DFT results

ordered NaI₀.₅Cl₀.₅ (#123) by PET-OMAD-S (machine-learned potential) (remark: doubtful: the cell and its end members may not have kept one structure) → enthalpy of mixing ΔH_mix from the Fm3̄m end members NaCl and NaI 58.41 meV per atom